| crystal | symmetry | system | functional | remark | result |
|---|---|---|---|---|---|
| monoclinic HfO2 | P21/c | La on Hf's site next to interstitial Cu, charge 0, atom: Hf with 7 O at 2.02 to 2.26 Å and 1 Cu at 2.50 Å, 2.5 Å from the defect | HSE06 ΔSCF on r2SCAN geometries | such values missed their lab check, which had only other elements; the frozen core may make Hf's shifts 10 to 20% too large | ΔE$_B$(Hf 4f) relative to the perfect crystal -0.29 eV |
| monoclinic HfO2(001) between Ti3AlC(001) electrodes | - | Hf atom (bonded to 1 H at 2.01 Å and 5 O at 2.04 to 2.37 Å; bonded to the added H; 2.9 Å into the monoclinic HfO2(001) from the electrode's outer plane) at H on O's site (1.6 Å into the monoclinic HfO2(001) from the electrode's outer plane) in a stack | LAK ΔSCF on r2SCAN geometries | atoms' shifts narrowly missed their lab check; one small model of the interface; the stack's own moments are left out; without the defect, a final state screened by an electron from the metal, up to 1 eV under the poorly screened one; a final state screened by an electron from the metal, up to 1 eV under the poorly screened one; the frozen core made Hf's shifts 21% too large in test molecules | Hf 4f BE shift vs. the same atom without the defect -0.64 eV |
| amorphous HfO$_2$ film on amorphous InGaZn$_4$O$_7$ | - | Hf atom (bonded to 6 O at 1.98 to 2.15 Å; 2.5 Å from the defect's centre; 1.2 Å into the amorphous HfO2 from the interface) at an O vacancy with added H (charge +3; 1.0 Å into the amorphous HfO2 from the interface) in a stack | HSE06 ΔSCF | atoms' shifts narrowly missed their lab check; one small model of the interface; includes a wider rearrangement of the stack; atoms move off their sites; the passivant doesn't stay bonded at the defect; the frozen core made Hf's shifts 21% too large in test molecules | core-level shift (CLS) of Hf 4f from its mean binding energy inside the pristine (defect-free) amorphous HfO$_2$ 0.22 eV |